First-principles data

Compound	System	Method	Remark	Result
amorphous InGaZnO4 of low density (5.53 g/cm³)	O atom (neighbours Ga at 1.87 Å (which has 4 O), Ga at 1.91 Å (4 O), Ga at 2.01 Å (4 O); 2.73 Å from the defect) at an O vacancy with one H 2.6 Å away (charge 0; as H on metal; the missing O was bonded to 1 Ga and 3 Zn; the metals nearest to the vacant site are Ga at 2.0 Å, Zn at 2.3 Å, Zn at 2.6 Å, Zn at 2.8 Å and Zn at 3.3 Å)	LAK on r2SCAN geometries	a learned potential made the glass; the structure isn't a minimum in HSE06; it may ionize in a larger cell; this form is never the stable one in HSE06	local s spin magnetization inside the PAW sphere 0.009 electrons; p-orbital spin population in the atom's PAW sphere 0.035 electrons
amorphous mixed oxide of indium, gallium and zinc in the atomic proportions 1:1:2	H atom (neighbours Ga at 1.90 Å (which has 4 O), Zn at 2.02 Å (4 O), In at 2.05 Å (3 O); nearest O at 2.50 and 2.64 Å) at an O vacancy holding one H (charge 0; as H on metal; the missing O was bonded to 1 In, 1 Ga and 2 Zn; nearest metals In at 1.6 Å, Zn at 2.3 Å, Zn at 2.4 Å, Ga at 2.4 Å and Ga at 3.5 Å)	LAK on r2SCAN geometries	a learned potential made the glass; this form is never the stable one in HSE06	local s spin magnetization inside the PAW sphere 0.050 electrons
amorphous mixed oxide of indium, gallium and zinc in the atomic proportions 10:1:1	In atom (neighbours O at 2.05, 2.10, 2.12 and 2.16 Å; nearest metal In at 3.13 Å; 2.19 Å from the defect) at an O vacancy (charge +1; the missing O was bonded to 3 In; nearest metals In at 2.2 Å, In at 2.3 Å, In at 2.8 Å, Zn at 3.6 Å and In at 3.7 Å)	LAK on r2SCAN geometries	a learned potential made the glass; it may ionize in a larger cell; this form is never the stable one in HSE06	local s spin magnetization inside the PAW sphere 0.033 electrons; p-orbital spin population in the atom's PAW sphere 0.027 electrons; d-orbital spin population in the atom's PAW sphere 0.011 electrons
amorphous In-Ga-Zn oxide (In:Ga:Zn = 3:1:1)	Ga atom (neighbours O at 1.84, 1.85 and 1.92 Å; nearest metal In at 2.98 Å; 1.63 Å from the defect) with the most spin in its sphere at an O vacancy with one H 2.9 Å away (charge 0; as H on metal; the missing O was bonded to 2 In, 1 Ga and 1 Zn; the metals nearest to the vacant site are Ga at 1.6 Å, In at 2.2 Å, In at 2.3 Å, Zn at 2.4 Å and Ga at 3.2 Å)	r2SCAN meta-GGA	a learned potential made the glass; the structure isn't a minimum in HSE06; it may ionize in a larger cell; this form is never the stable one in HSE06	local s spin magnetization inside the PAW sphere 0.128 electrons; p-orbital spin population in the atom's PAW sphere 0.115 electrons; d-orbital spin population in the atom's PAW sphere 0.001 electrons